Calculated properties

Cs3AuBrF [P21/m] by r2SCAN+rVV10 → mean Cs Bader volume 39.7 Å³, mean Au Bader volume 51.2 Å³, mean Br Bader volume 47.3 Å³, mean F Bader volume 19.0 Å³
trigonal KCdAcBr6 [P-31c] by r2SCAN+rVV10 → mean K Bader volume 22.1 Å³, mean Cd Bader volume 17.0 Å³, mean Ac Bader volume 25.8 Å³, mean Br Bader volume 43.0 Å³
Tl3Nd2DyS6 [C2/m] by r2SCAN+rVV10 → mean Tl Bader volume 30.1 Å³, mean Nd Bader volume 19.1 Å³, mean Dy Bader volume 15.8 Å³, mean S Bader volume 29.9 Å³
monoclinic Na3FeO3 [P2_1/c] by r2SCAN+U → mean Na Bader volume 9.0 Å³, mean Fe Bader volume 10.5 Å³, mean O Bader volume 19.0 Å³
monoclinic Al3AsSe3 [Cm] by r2SCAN+rVV10 → mean Al Bader volume 6.7 Å³, mean As Bader volume 37.4 Å³, mean Se Bader volume 37.3 Å³
CsLiY2Te4 [Cmcm] by r2SCAN+rVV10 → mean Cs Bader volume 36.6 Å³, mean Li Bader volume 3.7 Å³, mean Y Bader volume 17.0 Å³, mean Te Bader volume 48.9 Å³
PtVTe4 [C2/m] by r2SCAN+rVV10 → mean Pt Bader volume 19.9 Å³, mean V Bader volume 11.9 Å³, mean Te Bader volume 32.4 Å³
La5CoGe2 [Pbam] by DFT (r2SCAN) → mean La Bader volume 26.2 Å³, mean Co Bader volume 26.8 Å³, mean Ge Bader volume 35.2 Å³
trigonal RhRuF6 [P312] by DFT (r2SCAN) → mean Rh Bader volume 12.0 Å³, mean Ru Bader volume 11.7 Å³, mean F Bader volume 11.5 Å³
tetragonal Zr12AgIn3 [P4/mmm] by DFT (r2SCAN) → mean Zr Bader volume 20.0 Å³, mean Ag Bader volume 26.8 Å³, mean In Bader volume 28.5 Å³
monoclinic AgNiSe3 [C2/m] by DFT (r2SCAN) → mean Ag Bader volume 19.9 Å³, mean Ni Bader volume 11.3 Å³, mean Se Bader volume 23.4 Å³
tetragonal RhIrCu [P4/nmm] by DFT (r2SCAN) → mean Rh Bader volume 14.0 Å³, mean Ir Bader volume 14.3 Å³, mean Cu Bader volume 11.2 Å³